Simulation summary

1. amorphous SiO2 with 4.1 OH/nm², H2 adsorbed on a full inhibitor layer of trimethoxy(phenyl)silane (bound by SiPh(OMe)3 + H* → SiC8H11O2* + CH4O; 2.1 per nm²), cell footprint 1.45 nm²: transition-state theory on r2SCAN+rVV10 (remark: this method missed its lab check on layers' densities and losses; one patch of a glass that a learned potential made; the slab has a lower form) log10(A_des / s⁻¹) for molecular desorption at 250 °C 11.9, log10(k_des/s⁻¹) for molecular desorption at 150 °C 12.7, log10(k_des/s⁻¹) for molecular desorption at 250 °C 12.5, log10(k_des/s⁻¹) for molecular desorption at 350 °C 12.4, log10(k_des/s⁻¹) for molecular desorption at 450 °C 12.3